Task: estimate the r2SCAN result for a (11-20)-oriented surface of hexagonal La2Cu2GeSn in P-6m2 (8.8-Å-thick slab).
Answer: work function φ 3.49 eV

Task: estimate the GAM result for a (100)-oriented surface of orthorhombic ZrIrP in Pnma (9.7-Å-thick slab).
Answer: work function φ 4.36 eV

Q: What does r2SCAN+D3(BJ)-ATM give for a neutral hafnium-on-tin antisite defect (Hf_{Sn}) (site 1 of 2) in a sheet of HfNbSn2S8 (supercell size: 36 atoms)?
A: The work function φ is 5.72 eV.

Q: What does BEEF-vdW give for a (010)-oriented surface of orthorhombic InSn5 in Cmmm (14.4-Å-thick slab) (remark: doubtful)?
A: The work function φ is 4.26 eV.

Q: What does HISS give for a (100)-oriented surface of tetragonal ScCoC2 in P4/nmm (11.6-Å-thick slab)?
A: The work function φ is 3.62 eV.

Q: What does HISS give for a (110)-oriented surface of tetragonal Ca3Pd2Ag in P4/mmm (7.5-Å-thick slab)?
A: The work function φ is 3.10 eV.

Task: estimate the HSE06 result for a (010)-oriented surface of orthorhombic Ta3W2Mo in Cmmm (6.8-Å-thick slab).
Answer: work function φ 4.87 eV

Task: estimate the TM result for a (10-11)-oriented surface of rhombohedral Au6CuSn12 in R-3 (7.7-Å-thick slab).
Answer: work function φ 4.19 eV